{"formula": "cubic CoMo", "sg": "Pm-3m", "xc": "r2SCAN", "density of states within about 0.2 eV of the Fermi level [states/eV per atom]": 0.788, "mean Fermi velocity [10⁵ m/s]": 5.030, "spin polarisation near the Fermi level [%]": 17.14, "largest spin moment on one atom [μB]": 1.781}
{"formula": "monoclinic RuCo2Cu", "sg": "C2/m", "case": "uniaxially strained by +3.6% along [010], zero transverse strain", "xc": "PBEsol", "remark": "not the ground state", "density of states within about 0.2 eV of the Fermi level [states/eV per atom]": 1.516, "mean Fermi velocity [10⁵ m/s]": 2.066, "spin polarisation near the Fermi level [%]": -11.69, "largest spin moment on one atom [μB]": 1.305, "uniaxial stress, positive in tension [GPa]": 11.67}
{"formula": "Y2NbTe2S", "sg": "P-3m1", "xc": "SCAN", "density of states within about 0.2 eV of the Fermi level [states/eV per atom]": 0.707}
{"formula": "TiWNi2Si4", "sg": "P2/m", "case": "at 2 GPa", "xc": "PBEsol", "density of states within about 0.2 eV of the Fermi level [states/eV per atom]": 0.463}